{"compound": "bare NiAl (110) substrate", "system": "C atom (bonded to O and Mo, and to Ni and Al of the surface; one of 2 alike) of intact adsorbed Mo(CO)6, surface coverage 1.08 nm⁻²", "method": "r2SCAN ΔSCF on r2SCAN+rVV10 geometries", "remark": "not checked against measurements; at best metastable, as a reacted form is lower", "core-level C 1s binding-energy shift (relative to C bonded to O and Mo in gaseous hexacarbonylmolybdenum, after adding the adsorbate-free surface's work function) [eV]": -3.14, "initial-state part of the C 1s shift (relative to C bonded to O and Mo in gaseous hexacarbonylmolybdenum, after adding the adsorbate-free surface's work function) [eV]": 0.47, "final-state (screening) part of the C 1s shift (relative to C bonded to O and Mo in gaseous hexacarbonylmolybdenum, after adding the adsorbate-free surface's work function) [eV]": -3.61}
{"compound": "CpH adsorbed on Si-terminated MnP-type RhSi(011) (axes b < a < c)", "method": "rev-vdW-DF2", "remark": "this method missed its lab check on binding energies", "harmonic free energy of adsorption at 10 Pa (200 °C) [eV]": -0.34, "harmonic free energy of adsorption at 10 Pa (300 °C) [eV]": -0.05, "harmonic free energy of adsorption at 10 Pa (400 °C) [eV]": 0.23}
{"compound": "amorphous InGaZnO4 of low density (5.53 g/cm³)", "system": "O atom (bonded to 1 In, 1 Ga and 1 Zn; 3.52 Å from the defect) at an O vacancy (charge +2; the missing O was bonded to 2 In, 1 Ga and 1 Zn; nearest metals Ga at 2.2 Å, In at 2.3 Å, In at 2.6 Å, Zn at 3.7 Å and Zn at 3.7 Å)", "method": "r2SCAN", "remark": "not checked against measurements; a learned potential made the glass; includes a lasting rearrangement of the glass; without the cell's charged background, about 0.2 eV higher per unit of positive charge; with the core hole its sign may differ", "initial-state O 1s binding-energy shift (relative to its element's mean in the defect-free film) [eV]": 0.00, "initial-state O 1s binding-energy shift (relative to the same atom without the defect) [eV]": 0.25}
{"compound": "fluorinated α-Al2O3(0001), with 10.2 F per nm²", "system": "reaction Al(C2H5)2* + F* → Al vacancy + AlF(C2H5)2(g) at a top Al atom (originally bonded to 3 F and 3 O), in a rebuilt form of the surface, 1.37 nm² cell", "method": "rev-vdW-DF2//r2SCAN+rVV10", "remark": "not checked against measurements; a state may be metastable; the starting site has a lower form; the surface has many rebuilt forms, and lower ones may exist", "desorption energy of the etch product [eV]": 3.15}
{"compound": "wurtzite GaN with 8.33% Gd on the cation sublattice", "system": "(0001) film, -2% epitaxial strain, one Ga44Gd4N48 SQS supercell", "method": "PBEsol", "remark": "the same calculation in r2SCAN+rVV10 missed its lab check", "optical permittivity perpendicular to c": 6.01, "optical permittivity along c": 6.32}
{"compound": "Cu monomer on Ru(0001) with a quarter of the first-layer atoms replaced by Mg", "method": "PBEsol", "remark": "not checked against measurements; the added element's arrangement is assumed", "hopping diffusion barrier in the easiest direction [eV]": 0.680}
{"compound": "unpassivated silicon (100) in the p(2×2) tilted-dimer structure", "system": "O atom (in C5O5W; bonded to C; O-C 1.15 Å; one of 3 alike) of reacted W(CO)6 (split into C5O5W (on Si) and CO (on Si)), surface coverage 0.85 nm⁻²", "method": "r2SCAN+rVV10", "remark": "other products may be lower", "height above the adsorbate-free surface's top heavy atom [Å]": 1.8}
{"compound": "two-atom system of uncharged Si and I in free space", "system": "head-on impact, CM-frame energies, lowest electronic state obtained", "method": "scalar-relativistic CCSD(T)", "remark": "not checked against measurements", "distance of closest approach (at 1 eV) [Å]": 1.878, "distance of closest approach (at 3 eV) [Å]": 1.799, "distance of closest approach (at 10 eV) [Å]": 1.629, "distance of closest approach (at 30 eV) [Å]": 1.396, "distance of closest approach (at 100 eV) [Å]": 1.078, "distance of closest approach (at 300 eV) [Å]": 0.809}
{"compound": "gas-phase dissociative ionization e⁻ + Se(SiMe3)F → SeF + SiMe3⁺ + 2 e⁻", "method": "ωB97M-V//ωB97X-D3(BJ)", "remark": "not checked against measurements", "thermochemical threshold energy at 0 K [eV]": 9.44}
{"compound": "silanol-terminated SiO2(101) in the α-cristobalite structure, αOH = 4.9 OH/nm² (single silanols only)", "system": "reaction O-H* + SiMe3(OMe) + NH3 → O-SiMe3* + MeOH + NH3 (first ligand exchange), lateral cell area of 1.63 nm²", "method": "r2SCAN+rVV10", "zero-point correction to the co-adsorption energy of both molecules before reaction [eV]": 0.11, "zero-point correction to the reaction energy (from the separated reactants to the separated products) [eV]": 0.02}
{"compound": "a-InGaZnO (In:Ga:Zn = 2:1:1)", "system": "Zn atom (neighbours O at 1.93, 1.93, 1.94 and 2.05 Å; H at 1.69 Å; nearest metal Zn at 2.74 Å; 1.69 Å from the defect) at interstitial H (charge 0; as H on metal; nearest metals Zn at 1.7 Å, In at 2.1 Å, Zn at 2.6 Å, In at 2.8 Å and In at 3.0 Å)", "method": "LAK on r2SCAN geometries", "remark": "a learned potential made the glass; the structure isn't a minimum in HSE06; the isotropic part lacks core polarization; this form is never the stable one in HSE06", "isotropic ⁶⁷Zn hyperfine coupling [MHz]": -42.5, "principal ⁶⁷Zn hyperfine value (smallest in size) [MHz]": -23.8, "principal ⁶⁷Zn hyperfine value (middle in size) [MHz]": -37.7, "principal ⁶⁷Zn hyperfine value (largest in size) [MHz]": -66.2}
{"compound": "reaction TiCl4* + Si* → TiCl3* + SiCl* on Si-terminated C54-TiSi2(111)", "method": "RPBE//rev-vdW-DF2", "remark": "the surface itself rearranges", "activation barrier from the separately adsorbed reactants [eV]": 0.55}
{"compound": "EI fragmentation of gaseous Rh(O2CH) to Rh⁺ (Rh(O2CH) + e⁻ → Rh⁺ + O2CH + 2e⁻)", "method": "ωB97M-V//ωB97X-D3(BJ)", "remark": "not checked against measurements; an atom's spin-orbit lowering may be too small", "thermochemical threshold energy at 0 K [eV]": 11.06}
{"compound": "reaction Hf(Cp)* + H* → Hf* + CpH* on Si-terminated HfSi(210) (axes b < c < a)", "method": "harmonic transition-state theory on optB88-vdW//rev-vdW-DF2", "remark": "the same calculation in rev-vdW-DF2 missed its lab check on barriers; only an estimate, as no saddle converged", "log10 of the forward rate constant in s⁻¹ (200 °C, per site at unit coverages)": -18.1, "log10 of the forward rate constant in s⁻¹ (300 °C, per site at unit coverages)": -12.7, "log10 of the forward rate constant in s⁻¹ (400 °C, per site at unit coverages)": -9.0, "log10 of the backward rate constant in s⁻¹ (300 °C, per site at unit coverages)": 7.5}
{"compound": "solid W(C9H14Si)(CO)3 (C9H14Si has SMILES C[Si](C)(C)c1ccccc1)", "system": "molecular crystal, space group P-1, 2 formula units per primitive cell, hypothetical packing copied from the Mo analogue", "method": "rev-vdW-DF2", "density [g/cm³]": 2.068}
{"compound": "solid Ga(C4H10NO)(Me)2 (C4H10NO has SMILES CNCCC[O-])", "system": "molecular solid, SG P21, 2 f.u./primitive cell", "method": "PBE0-D4//rev-vdW-DF2", "remark": "the same calculation in rev-vdW-DF2 missed its lab check on differences between like compounds", "static sublimation energy (no vibrations) [kJ/mol]": 115.7, "sublimation enthalpy at 298 K [kJ/mol]": 110.6, "D4 dispersion part of the static sublimation energy [kJ/mol]": 75.5}
{"compound": "O vacancy in amorphous In–Ga–Zn–O with a cation ratio In:Ga:Zn of 4:1:1", "system": "mean for O sites in In2Ga2 coordination", "method": "r2SCAN", "remark": "a learned potential made the glass; not checked against measurements", "energy relative to the average O site (charge +2) [eV]": -0.14}
{"compound": "monoclinic HfO2", "system": "Ti_i center, charge +3, spin 1/2, about C1 symmetry, nucleus: O with 1 Ti at 1.97 Å and 3 Hf at 2.14 to 2.23 Å, 1.97 Å from the atom with the most spin", "method": "r2SCAN on HSE06 geometries", "remark": "in a test radical the isotropic part was over 25% off the all-electron value", "isotropic ¹⁷O hyperfine coupling a [MHz]": -0.31, "axial ¹⁷O hyperfine coupling b (A∥ = a + 2b) [MHz]": -3.92}
{"compound": "a 3-atom Ta cluster on bare β-Mo2N(001)", "method": "PBEsol", "remark": "the same calculation in r2SCAN+rVV10 missed its lab check; reactions weren't searched for, so a lower one may exist", "energy of a form that breaks surface bonds, relative to the lowest intact form [eV]": -0.96}
{"compound": "gas-phase reaction e + GeF2(NH2) → NH2⁺ + GeF2 + 2e", "method": "ωB97M-V//ωB97X-D3(BJ)", "remark": "not checked against measurements", "thermochemical threshold energy at 0 K [eV]": 12.39}
{"compound": "gas-phase ZnCl⁺ production via e⁻ + ZnCl(NSi2H6) → ZnCl⁺ + NSi2H6 + 2e⁻", "method": "CCSD(T)//ωB97X-D3(BJ)", "remark": "not checked against measurements", "thermochemical threshold energy at 0 K [eV]": 13.01}
{"compound": "O2 as a molecular interstitial in an amorphous oxide with cation composition In:Ga = 1:5", "system": "site: beside a void, form at q = 0: triplet O2, metal bonds: none on either O, EC − EF = 0 eV, reference: O2(g)", "method": "r2SCAN", "remark": "a learned potential made the glass; not checked against measurements, and a related check on crystals missed; without dispersion; one site in one model; includes a lasting rearrangement of the glass", "formation energy (charge -1) [eV]": 0.07, "formation energy (charge -2) [eV]": -0.35}
{"compound": "SiGe (F-43m) with Pb on 3.12% of the Si sites (7.3×10²⁰ cm⁻³)", "system": "ordered alloy, periodic array of neutral dopants, at the undoped r2SCAN lattice, no spin-orbit coupling", "method": "LAK on r2SCAN geometries", "remark": "not checked against measurements", "energy of the conduction valley at L relative to the band edge (undoped host) [eV]": 0.451, "change on doping in the energy of the conduction valley at L relative to the band edge [eV]": 0.003}
{"compound": "Nb-terminated C40 NbSi2(10-10) with a flat, clean surface", "system": "cut with its top layer 0.66 Å above the next (Si) layer, primitive surface cell", "method": "r2SCAN", "remark": "not checked against measurements", "fraction of electrons reflected into another band": 0.09}
{"compound": "decomposition of chemisorbed or physisorbed SiHCH2CHCH2 to surface-bound SiCH2CHCH2 and H on Ni/Si-terminated NiSi(111)", "method": "harmonic transition-state theory on rev-vdW-DF2", "remark": "this method missed its lab check on barriers; a pose that displaces a surface atom is lower; the saddle is mainly another motion than the bond's breaking", "log10 of the backward rate constant in s⁻¹ (300 °C, per site at unit coverages)": 5.0}
{"compound": "near-interface Al_In after H addition in a stack of amorphous Al2O3 on (001)-oriented bixbyite In2O3", "system": "1.1 Å past interface 1 into the bixbyite In2O3", "method": "r2SCAN", "remark": "one site in one model; not checked against measurements", "binding energy (positive if bound) relative to interstitial H 7.3 Å into the bixbyite In2O3 (Fermi level at the VBM of bixbyite In2O3) [eV]": 0.76, "binding energy (positive if bound) relative to interstitial H 7.3 Å into the bixbyite In2O3 (Fermi level at mid-gap of bixbyite In2O3) [eV]": 0.96, "binding energy (positive if bound) relative to interstitial H 7.3 Å into the bixbyite In2O3 (Fermi level at the CBM of bixbyite In2O3) [eV]": 0.96}
{"compound": "GaSb", "space_group": "No. 216", "system": "30° Shockley partial, Burgers vector 1/6⟨112⟩, line along ⟨110⟩, glide plane (111), core structure: Ga core: glide set, with its core atoms paired along the line; Sb core: glide set, unreconstructed, dipole array with cores 21 Å apart", "method": "r2SCAN", "remark": "not checked against measurements", "prelogarithmic elastic factor [eV/Å]": 0.112, "excess volume per unit length (mean of the Ga and Sb cores) [Å³/Å]": 1.9}
{"compound": "beryllium- and tin-codoped wurtzite AlN, with 12.5% and 12.5% of cation sites occupied, respectively", "system": "fully relaxed Al36Be6Sn6N48 supercell, one special quasi-random structure", "method": "LDA", "remark": "the same calculation in r2SCAN+rVV10 missed its lab check", "electromechanical coupling kt² [%]": 8.0}
{"compound": "gas-phase dissociation Hdmamp⁺ → (CH3)2NCH2C(CH3)2 + OH⁺", "system": "parent molecule: 1-dimethylamino-2-methyl-2-propanol", "method": "ωB97M-V//ωB97X-D3(BJ)", "remark": "not checked against measurements", "dissociation energy at 0 K [eV]": 9.57}
{"compound": "IrAl", "space_group": "No. 221", "system": "W_Al center", "method": "LAK + defect scattering theory", "remark": "not checked against measurements; may not be converged with the cell's size; spin-orbit coupling would change it", "residual resistivity in the dilute limit [μΩ cm per at.%]": 82.2}
{"compound": "β-Si3N4(0001) with 6.0 Si-H and 6.0 NH per nm²", "system": "band of the Si-H stretch of SiH bonded to three N (9 modes per cell), 1.5 nm² cell", "method": "r2SCAN+rVV10", "remark": "such values missed their lab check in r2SCAN+rVV10", "harmonic wavenumber (intensity-weighted mean) [cm-1]": 2218, "anharmonic wavenumber (Morse estimate) [cm-1]": 2138, "harmonic wavenumber with D in place of H [cm-1]": 1595}
{"compound": "isolated slab with 6 metal-atom layers built from bulk P42/nmc Hf0.5Zr0.5O2 in the (110) orientation", "system": "alternating Hf/Zr planes, coverage of 2 O_ads (peroxo) per 26 Å² per side, indexed to a 3.6 × 3.6 × 5.2 Å cell", "method": "r2SCAN+rVV10", "remark": "not checked against measurements; it may have no barrier to the lower form; only metastable; the k-mesh can miss a band edge", "ionisation energy (mean of both faces) [eV]": 8.04, "electron affinity (mean of both faces) [eV]": 4.81, "calculated band gap (counting any surface states) [eV]": 3.22}